DFT results

Within SOGGA, a Ga_{Sb} center in Hf4Bi2SbP in #164 (1 of 4 replaced) is found to have an electronic DOS in a window of about ±0.4 eV centered on the Fermi energy of 0.415 states/eV per atom.
Within HSE06, Hf substituting for Zr in Zr4Nb2C3N3 in C2/m (1 in 12) is found to have an electronic DOS in a window of about ±0.4 eV centered on the Fermi energy of 0.209 states/eV per atom.
Within HSE06, a V_{As}^0 center (next to 3 Hf and 3 Sr) in SrHf3As4 in #194 (48-atom host supercell) is found to have an electronic DOS in a window of about ±0.4 eV centered on the Fermi energy of 0.307 states/eV per atom.
A Bi_{Pt} center in orthorhombic PtSi (1 of 16 replaced) was studied in MN12-L, where its electronic DOS in a window of about ±0.4 eV centered on the Fermi energy equals 0.297 states/eV per atom.